Calculated properties

We ran r2SCAN+rVV10 on the band of the Si-O stretch of O bonded to Ge and Si (mixed with the bend of OH bonded to Ge; Ge-O stretch of O bonded to Ge and Si; 2 modes per cell) at the reacting site before the step Ge-O-H* + HfCl4 → Ge-O-HfCl3* + HCl (earlier: GeCl4 binds at O-H and loses Cl as HCl, then H2O replaces the grafted group's Cl with OH, releasing HCl (three times)) on low-cristobalite SiO2(101) (single-silanol coverage: 4.9 nm⁻²) (1.6 nm² cell) and found that its avg. bond length (stretching bonds) is 1.601 Å, its Cartesian force constant of the bonded pair projected onto the bond axis is 28.4 eV/Å² and its relative contribution of the named vibration to the band is 33 %.